Computed values

PbRu on amorphous HfO2 by r2SCAN with HSE06 band edges (remark: a learned potential made the glass; doubtful) -> p-type barrier height 3.829 eV
O-terminated diamond(100) contacted by Ta2Co by r2SCAN with HSE06 band edges (remark: this method failed its lab check) -> n-type barrier height 2.99 eV, p-type barrier height 2.30 eV
Cu(111) on BaO(001) (rock salt structure) by r2SCAN+rVV10 with HSE06 band edges -> n-type barrier height 1.70 eV
Hf3Fe–amorphous Al2O3 interface by r²SCAN (remark: a learned potential made the glass; this method failed a lab check: effective work function on HfO₂) -> effective workfunction Φ_eff 3.644 eV